DFT results

1. Ca6PAsCl6 (space group P4/mmm): HSE06@PBE computed E$_{gap}$ 2.93 eV
2. rhombohedral lanthanum oxide fluoride: DFT (PBE) computed E$_{gap}$ 4.36 eV
3. ZnCdSeTe (space group No. 160): DFT (PBEsol) computed E$_{gap}$ 0.64 eV
4. Zn$_{3}$Rb$_{2}$GeAs$_{4}$ (space group No. 21): MS2 computed E$_{gap}$ 0.00 eV
5. GeSiN$_{2}$O (space group No. 8), +3% (001) biaxial strain, out-of-plane dimension fixed: DFT (PBE) computed E$_{gap}$ 2.89 eV
6. La2ScAlO6 (space group I4/m): DFT (PBE) computed E$_{gap}$ 3.54 eV
7. GaIn$_{3}$O$_{6}$ (space group No. 146): HSE06@PBE computed E$_{gap}$ 2.61 eV
8. cubic tungstia, +0.75% (001) biaxial strain: HSE06@PBE computed E$_{gap}$ 2.14 eV [lab value: unstrained WO3 (P21/c): band gap 2.7 eV]